First-principles data

substitutional Cl at the O site in a-InGaZnO with In:Ga:Zn = 2:3:1, site mean by HISS (remark: a learned potential made the glass; not checked against measurements; a lower hop is often missed; one hop doesn't show how mobile it is; the sites that gave a value needn't be typical) => minimum hopping barrier Eb of Cl in charge state +1 1.39 eV